DFT results

crystal	space group	method	result
F8 Mn3	Cc	r2SCAN+U+rVV10	mean electron effective mass 10.00 electron masses
Y3Mg3IrCuAu	P-6	r2SCAN	volume 22 Å³ per atom
Ba1 In2 Te4	I422	r2SCAN+rVV10	elastic constant (C11) 38.2 GPa; elastic constant (C12) 15.9 GPa; elastic constant (C13) 15.1 GPa; elastic constant (C33) 61.5 GPa; elastic constant (C44) 16.9 GPa; elastic constant (C66) 15.0 GPa
Hf1 Sb1 Te1	Immm	r2SCAN+rVV10	wavelength (dip in reflectance) 460 nm; reflectance (dip in reflectance) 41 %